Computed values

[r2SCAN+rVV10 with HSE06 band edges] Ca5MgTe6 (C2/m, no. 12), lithium substituting for magnesium, in the growth that favours it most: formation energy with Fermi level at valence band top (charge +1) = 1.46 eV, formation energy with Fermi level at valence band top (charge 0) = 0.84 eV, formation energy with Fermi level at valence band top (charge -1) = 0.88 eV
[r2SCAN with HSE06 band edges] Dy3CuGeSe7 (P63, no. 173), nitrogen substituting for selenium, site 6c at 0.09 0.57 0.75, in the growth that favours it most (remark: further charges may be stable): formation energy with Fermi level at valence band top (charge 0) = 2.99 eV, formation energy with Fermi level at valence band top (charge -1) = 3.27 eV
[r2SCAN with HSE06 band edges] CuGaOS (P21/c), Cu on Ga's site, in the growth that favours it most (remark: further charges may be stable): formation energy with Fermi level at valence band top (charge -1) = 1.55 eV, formation energy with Fermi level at valence band top (charge -2) = 2.92 eV
[r2SCAN with HSE06 band edges] Cs3ZnH5 (I4/mcm, no. 140), magnesium substituting for zinc, in equilibrium with the phases into which the crystal would decompose: formation energy with Fermi level at valence band top (charge +2) = -1.48 eV, formation energy with Fermi level at valence band top (charge 0) = 0.03 eV
[r2SCAN+rVV10 with HSE06 band edges] BaIn2Se4 (Fddd, no. 70), lanthanum substituting for barium, site 8a at 0.12 0.12 0.12, in the growth that favours it most (remark: further charges may be stable): formation energy with Fermi level at valence band top (charge +1) = -1.43 eV, formation energy with Fermi level at valence band top (charge -1) = 3.69 eV
[r2SCAN with HSE06 band edges] Sr2ZnN2 (I4/mmm, no. 139), nitrogen interstitial, in the growth that favours it most: formation energy with Fermi level at valence band top (charge +1) = 1.97 eV, formation energy with Fermi level at valence band top (charge 0) = 2.58 eV, formation energy with Fermi level at valence band top (charge -1) = 3.80 eV, formation energy with Fermi level at valence band top (charge -2) = 5.96 eV, formation energy with Fermi level at valence band top (charge -3) = 7.62 eV
[r2SCAN with HSE06 band edges] tetragonal strontium molybdate, nitrogen substituting for oxygen, in the growth that favours it most (remark: further charges may be stable): formation energy with Fermi level at valence band top (charge +3) = -2.17 eV, formation energy with Fermi level at valence band top (charge +2) = -0.79 eV, formation energy with Fermi level at valence band top (charge +1) = 0.92 eV, formation energy with Fermi level at valence band top (charge 0) = 2.63 eV, formation energy with Fermi level at valence band top (charge -1) = 5.09 eV
[r2SCAN+rVV10 with HSE06 band edges] ScSbTe3 (Pnma, no. 62), nitrogen substituting for tellurium, site 4c at 0.49 0.25 0.62, in the growth that favours it most: formation energy with Fermi level at valence band top (charge 0) = 1.72 eV, formation energy with Fermi level at valence band top (charge -1) = 1.73 eV